Crystal, Space group, Case, Theory, Remark, Result
H2SO4-induced splitting of the Si–N bond in a water-solvated silicon nitride cluster (Si(NHSiH3)3-NH2), -, "3 further explicit waters, etchant at 1 mol/L, its parts already together, associative path", r²SCAN-D4/SMD//B3LYP-D4, this method missed its lab check; ωB97M-V's Si-N barriers are far below those from measured etch rates, "effective activation Gibbs energy at 25 °C (maximum rise above the lowest preceding minimum, reactants included) 25.3 kJ/mol; log10 of the per-bond transition state theory rate in s⁻¹ at 25 °C with 1 M preformed etchant complex 8.4"
low-cristobalite SiO2 (101) facet carrying trimethylsilyloxy groups at 2.4/nm² and OH at 2.4/nm², -, "F atom (in F3Si; bonded to Si; one of 3 alike) of reacted SiF4 (split into CH3F3Si (with CH3 from the slab, with no bond to the surface) and F (on Si)), coverage 0.61 per nm²", PBEsol ΔSCF on r²SCAN+rVV10 geometries, "its lab check passed, but had no case like this; one of several forms of this termination; other products may be lower", "F 1s BE (vs. E_vac of the adsorbate-free surface, one-point calibration to experiment) 692.20 eV"
gaseous Ir(SiH3)2Cp, -, -, ωB97X-D3(BJ), -, μ 5.13 D
chlorine interstitial defect in amorphous In-Ga-Zn oxide of metal composition In:Ga:Zn = 3:1:1, -, "at a site where it rests at charge -1 as a chloride ion, with Cl bonded to In at 2.56 Å, Zn at 2.85 Å, In at 2.93 Å, Fermi level at the conduction band minimum, against ½Cl2", DFT (r2SCAN), a learned potential made the glass; not checked against measurements; one site in one model; includes a lasting rearrangement of the glass, "defect formation energy, q = -1 -0.45 eV"
a single Co adatom on Cu(110), -, -, transition-state theory on r²SCAN+rVV10, this method missed its lab check on barriers, single-path hopping rate in the second most favourable direction at 25 °C 3.3e-13 s⁻¹; single-path hopping rate in the second most favourable direction at 100 °C 3.7e-08 s⁻¹; single-path hopping rate in the second most favourable direction at 250 °C 0.021 s⁻¹; single-path hopping rate in the second most favourable direction at 400 °C 32 s⁻¹
"hydroxylated bixbyite In2O3(111), with 3.4 bridging OH per nm²", -, "S atom (in CH3O3S; bonded to 3 O and C) of the adsorbed product of the step OH* + MeSO3H → O3SMe* + H2O, coverage 0.56 per nm²", HSE06 ΔSCF on r²SCAN+rVV10 geometries, "its lab check passed, but had no case like this; the product may have lower forms", "S 2p3/2 BE (vs. E_vac of the adsorbate-free surface, one-point calibration to experiment) 173.50 eV"
wurtzite aluminum nitride, P63mc, "As substitutional on Al, charge -3, spin 1/2, about C1 symmetry, nucleus: N with 3 Al at 1.79 to 1.81 Å, 2.57 Å from the atom with the most spin", DD-PBE0 on HSE06 geometries, this charge is never the stable one, isotropic part of the nitrogen-14 hyperfine tensor 42.3 MHz; axial part b of the ¹⁴N hyperfine interaction (A∥ = a_iso + 2b) 8.53 MHz; ¹⁴N NQCC -0.23 MHz; spin density integrated over the atom's Voronoi cell 0.174 electrons
low-density amorphous InGaZnO4 (5.24 g/cm³), -, "In atom (bonded to 5 O; 3.74 Å from the defect) at an O vacancy holding one H (charge +1; as H on metal; the missing O was bonded to 1 In, 1 Ga and 1 Zn; nearest metals In at 2.1 Å, Zn at 2.4 Å, Ga at 3.3 Å, In at 3.5 Å and Zn at 3.7 Å)", HSE06 on r²SCAN geometries, "such values missed their lab check, which had only other elements; a learned potential made the glass; includes a lasting rearrangement of the glass", C_Q (e²qQ/h) of ¹¹⁵In 269 MHz
SiO2 on Si(110) (model 2), -, "Si atom (bonded to 3 Si at 2.30 to 2.36 Å; 0.0 Å from the defect's centre; 1.8 Å into the Si from the interface) at a Si dangling bond (backed by three Si, a centre of the Pb family) (charge -1; 1.8 Å into the Si from the interface) in a stack", HSE06 ΔSCF, atoms' shifts narrowly missed their lab check; one small model of the interface; the frozen core made Si's shifts 12% too large in test molecules, Si 2p chemical shift relative to the same atom in the absence of the defect -1.47 eV
"hydroxylated (-111) surface of monoclinic ZrO2, with 4.5 bridging OH groups per nm²", -, "(ethylcyclopentadienyl)(pyrrolyl)ruthenium adsorbed, 1.33 nm² cell", r²SCAN+rVV10, -, "change in the cell's dipole moment on adsorption (positive if its positive end points outward) 0.69 e Å; zero-point energy (ZPE) contribution to the adsorption energy 0.05 eV; ΔS_ads (harmonic, 250 °C, 1 bar) -205 J/(mol K)"
zinc-blende GaAs, F-43m, "vacancy of As next to interstitial H, charge +1, spin 1/2, about Cs symmetry", r²SCAN on HSE06 geometries, this charge is never the stable one, total arsenic spin population 0.29 electrons; total gallium spin population 0.62 electrons; total hydrogen spin population 0.09 electrons
alpha-Al2O3, R-3c, "Br on O's site, charge +1, no free-carrier scattering, 1e20 defects/cm³", HSE06 (partly with r²SCAN force constants) + T-matrix and Boltzmann transport, the same calculation in r2SCAN missed its lab check on dopants that give free carriers; the defect's scattering is probably a little low, "κL (⊥ c, 300 K) 27.1 W/m-K; lattice contribution to the thermal conductivity in the c direction at 300 K 28.0 W/m-K"